DFT results

Crystal, Space group, Functional, Remark, Alloy formation enthalpy from the R3̄c parent compounds LaGaO₃ and LaMnO₃ [meV atom⁻¹]
La₂MnGaO₆, No. 148, r2SCAN meta-GGA, doubtful: the cell and its end members may not have kept one structure, 38.80